RPBE run on diffusion of the pair of substitutional S and a vacancy on Si sites along the Σ5 (210)[001] symmetric tilt grain boundary in fluorite NiSi2 (remark: not checked against measurements) finished: segregation energy from the same defect in bulk NiSi2 (negative if bound) = -0.92 eV